HSE06 ΔSCF on r2SCAN geometries predicts that C on N's site next to interstitial H in BN in F-43m (charge 0, atom: C with 1 H at 1.07 Å and 4 B at 1.56 to 1.69 Å, part of the defect) (remark: such values missed their lab check) has a core-level C 1s binding-energy shift (relative to C on N's site at charge -1) of 2.87 eV.
optB88-vdW//rev-vdW-DF2 predicts that the dissociation of adsorbed AlH2Cl into adsorbed AlHCl and H on Mo(110) (remark: the same calculation in rev-vdW-DF2 missed its lab check) has an activation barrier from the adsorbed reactant of 0.04 eV and an energy of the transition state relative to the gas-phase reactant of -2.97 eV.
optB88-vdW//r2SCAN+rVV10 predicts that the reaction SiMe2(nBu)(NMe2) → SiMe2(nBu)* + NMe2* (SiMe2(nBu)(NMe2) = butyl(dimethylamino)dimethylsilane) on a-HfO2 with a surface OH coverage of 6.7 per nm² (A = 1.19 nm² per cell) (remark: r2SCAN+rVV10 missed its lab check on barriers; a lower path may exist; one patch of a glass that a learned potential made) has a transition-state energy (relative to the separated reactants) of 0.21 eV.
optB88-vdW//rev-vdW-DF2 gives the decomposition SiHCH3* → SiCH3* + H* over MnP-structured RhSi (011), Si termination, axes b < a < c (remark: the same calculation in rev-vdW-DF2 missed its lab check) an activation barrier from the adsorbed reactant of 0.37 eV.